Calculated properties

Ta2Ni3Ge in P63/mmc / HSE12 / calculated energy band gap 0.00 eV
HfZrC in P3m1, (11-20) surface, 6.5 Å film / GGA-PBEsol / calculated energy band gap 0.00 eV
Ta3Mo2Rh, film, in (010) orientation,, about 13 Å thick ({110} on the underlying cubic axes), with Mn for the outermost Mo / GGA-PBEsol / calculated energy band gap 0.00 eV
In3GaAlSb5 (100) surface in No. 44, 9.0 Å film / HISS / calculated energy band gap 1.36 eV